First-principles data

GaP, nearest-neighbor V_P–Hᵢ pair, charge state -1, Cs symmetry; HSE06 at r2SCAN's lattice; defect bond length d_H-Ga from a single-k-point calculation in the 64-site supercell 1.583 Å